Compound; Space group; Functional; Calculated band gap [eV]
monoclinic CdZn3O2S2; C2; mTASK; 2.42